PBEsol ΔSCF on r2SCAN+rVV10 geometries run on bare β-Si3N4(10-10), C atom (in C2H5; bonded to 3 H and C) of reacted ZnEt2 (split into C2H5Zn (on N) and C2H5 (on Si)), coverage 0.76 per nm² (remark: not checked against measurements; other products may be lower) finished: core-level C 1s binding-energy shift relative to C bonded to 3 H and C in gaseous ZnEt2 = 0.02 eV
PBEsol ΔSCF on r2SCAN+rVV10 geometries run on hydroxylated cubic bixbyite In2O3(111) (3.4 bridging OH/nm²), C atom (in C2H5O; bonded to 2 H, O and C) of the adsorbed product of the step OH* + EtOH → OEt* + H2O, surface coverage 0.56 nm⁻² (remark: not checked against measurements; the product may have lower forms) finished: core-level C 1s binding-energy shift relative to C bonded to 2 H, O and C in gaseous EtOH = -1.90 eV
PBEsol ΔSCF on r2SCAN+rVV10 geometries run on bare hexagonal La2O3(0001), C atom (in C3H9Si; bonded to 3 H and Si; one of 3 alike) of reacted SiMe3Cl (split into C3H9Si (on O) and Cl (on La)), coverage 0.83 per nm² (remark: not checked against measurements; other products may be lower; a little less sure, as it converged slowly) finished: shift of the carbon 1s binding energy from that of carbon bonded to 3 H and one Si in trimethylsilyl chloride vapour = -1.23 eV
HSE06 ΔSCF on r2SCAN+rVV10 geometries run on hydroxylated wurtzite ZnO(0001), with 5.6 bridging OH per nm², C atom (in C4H9O; bonded to 3 H and C; one of 3 alike) of the adsorbed product of the step OH* + tBuOH → OtBu* + H2O, coverage 0.92 per nm² (remark: not checked against measurements; the slab has an unscreened polarization field; the product may have lower forms) finished: core-level C 1s binding-energy shift (relative to C bonded to 3 H and C in gaseous tBuOH) = -1.98 eV